With r2SCAN+rVV10, we obtain for the band of the rock of SiH2 bonded to two Ge (one mode per cell) at the reacting site after the step SiH2(g) → SiH2* (at neighbouring atoms of two dimers in one row (bare Ge and bare Ge)) on clean Si(001)-2×1 (2.4 nm² cell) (remark: the product may have lower forms) a harm. freq. of 401 cm-1 and a harmonic frequency of the deuterated isotopologue (D replacing H) of 314 cm-1.